First-principles data

K3La2YSe6 (C2/m, no. 12) was studied in r2SCAN+rVV10, where its electron density of states mass equals 1.5 m_e, its effective density of conduction states at 300 K equals 4.4e+19 per cm³, its distance to the next conduction band equals 0.24 eV, its hole mass equals 1.0 m_e, its hole density of states mass equals 1.8 m_e and its effective density of valence states at 300 K equals 5.9e+19 per cm³. Li4ThSe4 (C2/m, no. 12) was studied in r2SCAN meta-GGA, where its electron density of states mass equals 2.4 m_e, its effective density of conduction states at 300 K equals 9.1e+19 per cm³, its distance to the next conduction band equals 0.64 eV, its hole mass equals 1.3 m_e, its hole density of states mass equals 4.6 m_e and its effective density of valence states at 300 K equals 2.5e+20 per cm³. AgCo(SO4)2 (P-1, no. 2) was studied in r2SCAN+U, where its electron density of states mass equals 19 m_e, its effective density of conduction states at 300 K equals 2.1e+21 per cm³, its distance to the next conduction band of its spin equals 0.19 eV, its hole mass equals 7.4 m_e, its hole density of states mass equals 14 m_e and its effective density of valence states at 300 K equals 1.3e+21 per cm³. Within r2SCAN meta-GGA, RaBe3O4 (P-62c, no. 190) is found to have an electron density of states mass of 0.43 m_e, an effective density of conduction states at 300 K of 7.1e+18 per cm³, a distance to the next conduction band of 0.38 eV, a hole mass of 1.4 m_e, a hole density of states mass of 2.3 m_e and an effective density of valence states at 300 K of 8.9e+19 per cm³. Mg3NF3 (Pm-3m, no. 221) was studied in r2SCAN meta-GGA, where its electron density of states mass equals 0.41 m_e, its effective density of conduction states at 300 K equals 6.7e+18 per cm³, its hole mass equals 2.3 m_e, its hole density of states mass equals 4.2 m_e, its effective density of valence states at 300 K equals 2.1e+20 per cm³ and its distance to the next valence band equals 0.00 eV. Within r2SCAN meta-GGA, BaRh4Se8 (C2/m) is found to have an electron density of states mass of 1.3 m_e, an effective density of conduction states at 300 K of 3.5e+19 per cm³, a distance to the next conduction band of 0.28 eV, a hole mass of 0.77 m_e, a hole density of states mass of 1.9 m_e and an effective density of valence states at 300 K of 6.5e+19 per cm³. Na2Se2 (P-62m, no. 189) was studied in r2SCAN+rVV10, where its electron density of states mass equals 0.96 m_e, its effective density of conduction states at 300 K equals 2.3e+19 per cm³, its distance to the next conduction band equals 0.11 eV, its hole mass equals 1.1 m_e, its hole density of states mass equals 2.0 m_e and its effective density of valence states at 300 K equals 7.1e+19 per cm³. Within r2SCAN+rVV10, Rb2AgYCl6 (P21/c) is found to have an electron density of states mass of 1.3 m_e, an effective density of conduction states at 300 K of 3.7e+19 per cm³, a distance to the next conduction band of 0.00 eV, a hole mass of 1.9 m_e, a hole density of states mass of 7.4 m_e and an effective density of valence states at 300 K of 5.1e+20 per cm³. C10H9ClO2 (P-1, no. 2) was studied in r2SCAN+rVV10, where its electron density of states mass equals 7.2 m_e, its effective density of conduction states at 300 K equals 4.8e+20 per cm³, its distance to the next conduction band equals 0.09 eV, its hole mass equals 4.0 m_e, its hole density of states mass equals 7.2 m_e and its effective density of valence states at 300 K equals 4.9e+20 per cm³. TlOsCl5 (P-1) was studied in r2SCAN+rVV10, where its electron density of states mass equals 3.1 m_e, its effective density of conduction states at 300 K equals 1.3e+20 per cm³, its distance to the next conduction band of its spin equals 0.09 eV, its distance to the conduction bottom of the other spin equals 0.05 eV, its hole mass equals 3.1 m_e and its hole density of states mass equals 4.2 m_e. Within r2SCAN meta-GGA, KLi2PS4 (I-42m, no. 121) is found to have an electron density of states mass of 0.63 m_e, an effective density of conduction states at 300 K of 1.2e+19 per cm³, a distance to the next conduction band of 1.62 eV, a hole mass of 2.1 m_e, a hole density of states mass of 4.0 m_e and an effective density of valence states at 300 K of 2e+20 per cm³. K2NaAsO4 (P21/m) was studied in r2SCAN meta-GGA, where its electron density of states mass equals 0.48 m_e, its effective density of conduction states at 300 K equals 8.2e+18 per cm³, its distance to the next conduction band equals 1.89 eV, its hole mass equals 5.5 m_e, its hole density of states mass equals 10 m_e and its effective density of valence states at 300 K equals 8e+20 per cm³.